Q: What does r²SCAN give for the (100) facet of SnAs (space group I4mm, tetragonal) (9.9 Å film)?
A: The surface formation energy is 0.59 J/m^2.

Task: estimate the r²SCAN+SOC result for the (101) facet of HfTa$_{4}$Nb$_{5}$ (space group P4/mmm, tetragonal) (12.9 Å film).
Answer: D(E) averaged from about 0.2 eV below to about 0.2 eV above E$_{F}$ 1.184 states/eV per atom

Q: What does GGA-PBEsol give for a (100)-oriented film of PdPb$_{2}$ (about 14 Å thick) (remark: doubtful)?
A: The D(E) averaged from about 0.2 eV below to about 0.2 eV above E$_{F}$ is 0.559 states/eV per atom.

Task: estimate the OFR2 result for a neutral vacancy on the Mo sublattice ($\mathrm{V_{Mo}}$) in Ta$_{2}$Mo (space group I4/mmm, tetragonal) (27-atom cell).
Answer: D(E) averaged from about 0.4 eV below to about 0.4 eV above E$_{F}$ 0.934 states/eV per atom

Q: What does GGA-PBEsol give for the (110) facet of Fe$_{2}$NiGa (space group F$\bar{4}$3m, cubic) (6.0 Å film)?
A: The magnetic moment per atom is 1.28 μB/atom.

Task: estimate the HSE result for a neutral H interstitial in Ba6Os2N6O (space group R-3) (30-atom cell).
Answer: M$_{tot}$ per cell 5.002 μ_B and largest single-site spin moment (m$_{max}$) 0.491 μ_B

Q: What does rVV10 give for Ni on the Bi site ($\mathrm{Ni_{Bi}}$) (site 2 of 2) in GeBi$_{4}$Te$_{7}$ (space group P$\bar{3}$m1, trigonal) (1 in 12)?
A: The substitution energy E$_{sub}$ is 1.47 eV.

Task: estimate the EAM (force field) result for Ag2Pd4Al (space group P1).
Answer: arithmetic mean of the Voigt and Reuss shear moduli 39.15 GPa, E$_{VRH}$ 107.9 GPa, maximum zone-centre vibrational frequency of the computational cell 265.4 cm-1, excess enthalpy over a mechanical mixture of R$\bar{3}$ Ag$_{6}$Al and R$\bar{3}$ Pd$_{6}$Al 41.42 meV/atom, ν$_{VRH}$ 0.378 and longitudinal wave velocity of the polycrystalline aggregate 4.426 km/s